Simulation summary

With PBEsol ΔSCF on r2SCAN+rVV10 geometries, we obtain for a C atom (in a molecule with no bond to the surface; bonded to O and Co; one of 6 alike) of intact adsorbed dicobalt hexacarbonyl tert-butylacetylene on CH3-functionalized a-SiO2 with 4.1 Si-CH3 sites per nm² (surface concentration Γ = 0.69 nm⁻²) (remark: its lab check passed, but had no case like this; one small patch, and a learned potential made the glass; less sure, as electrons probably drifted into a level that the hole pulls down) a C 1s core-electron binding energy (CEBE) from the adsorbate-free substrate's vacuum level on a scale anchored to one measured line of 292.29 eV.

Calculations on a C atom (in C7H9Ru; bonded to 3 C and Ru) of the adsorbed product of the step Ru(EtCp)2 → Ru(EtCp)* + EtCp* on Ru(0001) slab with an ordered (2×2) overlayer of O adatoms in threefold hcp positions (¼ monolayer) (surface concentration Γ = 0.99 nm⁻²) with r2SCAN ΔSCF on r2SCAN+rVV10 geometries (remark: its lab check passed, but had no case like this; the product may have lower forms) yield a C 1s binding energy (referenced to the Fermi level, calibrated to one measured line) of 284.91 eV.

With HSE06 ΔSCF on r2SCAN+rVV10 geometries, we obtain for a C atom (in C2H3O2; bonded to 2 O and C) of reacted acetic acid (split into C2H3O2 (on Hf) and H (on O)) on hydroxylated m-HfO2(-111) surface with terminal OH, bridging OH and H2O coverages of 2.3, 2.3 and 2.3 nm⁻² (surface concentration Γ = 0.76 nm⁻²) (remark: its lab check passed, but had no case like this; other products may be lower; less sure, as electrons probably drifted into a level that the hole pulls down) a C 1s core-electron binding energy (CEBE) from the adsorbate-free substrate's vacuum level on a scale anchored to one measured line of 293.81 eV.